| Formula | System | Theory | E_kin,⊥ of the Ni atom at 13.19 fs [eV] | E_kin,⊥ of the Ni atom at 24.08 fs [eV] | E_kin,⊥ of the Ni atom at 38.38 fs [eV] | E_kin,⊥ of the Ni atom at 51.74 fs [eV] | E_kin,⊥ of the Ni atom at 71.09 fs [eV] | E_kin,⊥ of the Ni atom at 94.34 fs [eV] |
|---|---|---|---|---|---|---|---|---|
| clean (110) surface of NiAl | recoil ejection of Ni from the surface, kick along the outward normal to the Ni atom, which has 4 Ni-Ni and 6 Ni-Al bonds to the surface and lies 0.17 Å below the highest atom, 0.92 nm² cell at 0 K, one trajectory after a recoil of 6.227 eV | r2SCAN molecular dynamics | 5.52 | 4.71 | 3.82 | 2.90 | 1.74 | 0.93 |